PtAl2 (Fm-3m), interstitial P atom, most stable site, P takes a site of Pt and pushes that atom out, P next to 8 Al, host Pt displaced off the lattice sites
functional: r2SCAN
shortest P-Al distance: 2.52 Å
distance of P from the nearest ideal Pt site (a vacated one): 0.24 Å